Simulation summary

SiTi in I4̄m2
functional: MS2
density of states within about 0.2 eV of the Fermi level: 0.346 states/eV per atom
mean Fermi velocity: 4.178 10⁵ m/s

L12 NiAu₃
functional: PBE
remark: doubtful
density of states within about 0.2 eV of the Fermi level: 0.607 states/eV per atom
mean Fermi velocity: 5.260 10⁵ m/s

BaNi₂As₂ in C2/m, under biaxial strain of +2% in the (001) plane
functional: PBE
density of states within about 0.2 eV of the Fermi level: 0.756 states/eV per atom
energy relative to the unstrained cell: 5.440 meV/atom
mean in-plane stress, positive in tension: 2.287 GPa

W₂Co₂CuAl₃ in Pmmm, (100) plane strained biaxially by +1.5%, remaining dimensions unchanged
functional: r²SCAN+rVV10
density of states within about 0.2 eV of the Fermi level: 0.796 states/eV per atom